[B3LYP-D4/C-PCM with no outer waters] [VO(C₂H₆O₇P₂)(H₂O)₃] in aqueous solution, distorted octahedral, doublet, ligand bound by 2 phosphoryl O, protonated at alcohol O and phosphoryl O ×2; ligand, in any protonation state: 1-hydroxyethane-1,1-diphosphonate: shortest bond length from V to the ligand's phosphoryl O = 1.945 Å, longest bond length from V to the ligand's phosphoryl O = 1.956 Å, bond length from V to oxo = 1.586 Å, shortest bond length from V to water = 2.095 Å, longest bond length from V to water = 2.342 Å